With DFT (PBEsol), we obtain for the point defect La_Lu in Al8 Co1 Lu2 (Cmmm) (1 of 6 replaced) a lattice constant a of 5.875 Å, a lattice constant b of 5.889 Å, a lattice constant c of 10.99 Å, a mean distance from the doped site to its 12 nearest neighbours of 2.998 Å and a change in volume per atom of 1.609 %.